Task: estimate the bond-order (force field) result for Cd4SeTe3 (R3m) ((10-10) plane strained biaxially by +3%).
Answer: volume per atom 33 Å^3/atom